First-principles data

We ran HSE06-D3//r2SCAN+rVV10 on VO(OiPr)3 adsorbed on α-cristobalite SiO2(101) with 4.9 single silanols per nm² (coverage 0.61 per nm², intact) (remark: the same calculation in r2SCAN+rVV10 missed its lab check) and found that its adsorption energy (negative if bound) is -1.44 eV.
We ran r²SCAN on an O atom (bonded to 1 In, 1 Ga and 1 Zn; 3.89 Å from the defect) at an O vacancy holding one H (charge +1; as H on metal; the missing O was bonded to 1 In, 1 Ga and 2 Zn; nearest metals Zn at 1.8 Å, In at 2.2 Å, Zn at 2.3 Å, Zn at 3.0 Å and Ga at 3.1 Å) in a-InGaZnO4 cooled at a rate of 3 × 10¹² K/s (remark: not checked against measurements; a learned potential made the glass; without the cell's charged background, about 0.2 eV higher per unit of positive charge; with the core hole its sign may differ) and found that its initial-state O 1s binding-energy shift (relative to its element's mean in the defect-free film) is -0.32 eV and its initial-state O 1s binding-energy shift (relative to the same atom without the defect) is 0.04 eV.